orthorhombic Ga₅AsSb₄ [Imm2], +0.75% uniaxial strain along [100]; GGA-PBE; first-shell Sb bond distance (max.) 2.696 Å; average lateral strain -0.192 %